Computed values

compound & symmetry & functional & result & measured \\
\hline
Zn2GeO4 & P4122 & DFT-r2SCAN & mass density 6.08 g/cm3; decomposition energy (negative if stable) -31 meV per atom; cohesion energy 4.32 eV per atom & Zn2GeO4 (hexagonal, R-3): density = 4.82 g/cm³ \\
hexagonal SrIn2 & No. 194 & r2SCAN+rVV10 & mass density 6.02 g/cm3; decomposition energy (negative if stable) -102 meV per atom; cohesion energy 3.04 eV per atom; density of states at the Fermi level 0.10 per eV per atom & - \\
Hf2TiN3 & P-3m1 & DFT-r2SCAN & mass density 11.30 g/cm3; cohesion energy 7.18 eV per atom; density of states at the Fermi level 0.338 per eV per atom & - \\
tetragonal OsZn15Sn16Sb32 & No. 81 & DFT-PBEsol & mass density 5.83 g/cm3; decomposition energy (negative if stable) 44 meV per atom; density of states at the Fermi level 0.08 per eV per atom & - \\
orthorhombic Dy2MnSbO7 & No. 74 & r2SCAN+U & mass density 7.63 g/cm3; decomposition energy (negative if stable) 9 meV per atom & - \\
tetragonal ScNbN2 & No. 123 & r2SCAN+rVV10 & mass density 6.37 g/cm3; decomposition energy (negative if stable) 175 meV per atom; cohesion energy 6.92 eV per atom; density of states at the Fermi level 0.34 per eV per atom & - \\
triclinic Ni2SbAsO6 & No. 2 & r2SCAN+U+rVV10 & mass density 6.29 g/cm3; decomposition energy (negative if stable) 145 meV per atom & - \\
orthorhombic Ni7Ge4 & No. 44 & DFT-r2SCAN & mass density 8.80 g/cm3; decomposition energy (negative if stable) 26 meV per atom; cohesion energy 4.60 eV per atom; density of states at the Fermi level 0.52 per eV per atom & - \\